First-principles data

r²SCAN+rVV10 predicts that Ag2ScGaSe4 (I-4) has an Ag root mean square displacement (1D RMSD) at 298 K of 0.228 Å, a Sc root mean square displacement (1D RMSD) at 298 K of 0.140 Å, a Ga root mean square displacement (1D RMSD) at 298 K of 0.138 Å and a Se root mean square displacement (1D RMSD) at 298 K of 0.159 Å.
HSE06 gives Al on the Ge site in TlAlGeS3 (P2_1/m, No. 11) (remark: further charges may be stable) a (+1/−1) transition level above the valence band of 0.52 eV and a (+1/−1) transition level below the conduction band of 0.59 eV.